DFT results

Formula; Symmetry; System; Functional; Lattice parameter a [Å]; Unit cell dimension c [Å]; Average bond length at the dopant site (4 nearest neighbors) [Å]; Volumetric strain based on volume per atom [%]
InAlN2; P3m1; Si_N defect (next to 3 Al and 1 In), with 25% silicon and +1.6% equibiaxial strain parallel to (0001) in the ordered crystal's frame; DFT-PBEsol; 3.360; 6.105; 2.474; 13.12